First-principles data

At the WC level, CSiGe2 [Pmn21] shows a DOS near EF (about ±0.4 eV) of 0.065 states/eV per atom.
At the DFT-HSE06 level, a neutral Fe-site vacancy (next to 3 Co and 5 Fe) in CoFe6 [No. 166] (28 atoms per supercell) shows a DOS near EF (about ±0.4 eV) of 0.406 states/eV per atom, a spin polarization near the Fermi level of -48.41 %, a net spin magnetisation per cell of 71.56 μ_B and a largest atomic spin magnetic moment of 3.089 μ_B.
According to AM05, a neutral Al-site vacancy (next to 6 Al, 4 Pt and 4 Ru) in Al4Pt2RhRu [No. 99] (32 atoms per supercell) has a DOS near EF (about ±0.4 eV) of 0.364 states/eV per atom.
According to HSEsol+SOC, LaOs2Ga2C [P4/mmm] has a DOS near EF (about ±0.4 eV) of 0.397 states/eV per atom.